Computed values

Task: estimate the r2SCAN+rVV10 result for Cs4NiAs2 (R-3m).
Answer: average volume per atom 42.8 Å3/atom

Task: estimate the r2SCAN shifted to the HSE06 gap result for Na5EuTaP4 (Cc).
Answer: theoretical onset energy in excess of the band gap E_g 0.16 eV, direct absorption edge (α = 10 μm⁻¹) 3.25 eV, optical absorption coefficient for vertical transitions at a wavelength of 589 nm 3.9 per μm and maximum theoretical PV efficiency for a 0.5-micrometer-thick absorber (direct absorption only) 27.0 %

Task: estimate the r²SCAN result for MgHf3Ru4 (P4/mmm, #123).
Answer: resistivity × MFP, worst axis 13.5 ×10⁻¹⁶ Ω m²

Q: What does r²SCAN give for KPbIF2 (Cmcm, #63)?
A: The effective mass of electrons along the crystallographic c axis is 0.50 m₀, the electron effective mass along the a axis is 0.84 m₀ and the electron m* (∥ b) is 2.0 m₀.

Q: What does r²SCAN give for DySnF7 (P21)?
A: The density-of-states mass of conduction electrons is 0.77 m₀, the conduction-band effective DOS at 300 K is 1.7e+19 cm⁻³, the energy offset of the second conduction band from the first is 0.87 eV, the hole effective mass is 19 m₀, the valence-band density-of-states effective mass is 18 m₀ and the effective density of states for holes at T = 300 K is 1.9e+21 cm⁻³.

Q: What does r2SCAN+rVV10 give for SbAsTe3 (Pnma, #62)?
A: The electron m* (∥ b) is 0.088 m₀, the electron effective mass along the a axis is 0.23 m₀ and the effective mass of electrons along the crystallographic c axis is 9.8 m₀.

Task: estimate the r2SCAN+rVV10 result for PtTe (R-3m, #166).
Answer: plasma energy ħω_p 4.73 eV, rms Fermi velocity ⟨v_F²⟩^(1/2) 6.55 ×10⁵ m/s, ρλ 14.8 ×10⁻¹⁶ Ω m², smallest principal plasma frequency 3.03 eV, Drude plasma energy (maximum over directions) 5.39 eV and ρλ product along the best axis 11.6 ×10⁻¹⁶ Ω m²

Task: estimate the r²SCAN result for YSc (Pmma, #51).
Answer: elastic stiffness C44 28.2 GPa, elastic stiffness C55 28.3 GPa and elastic stiffness C66 30.6 GPa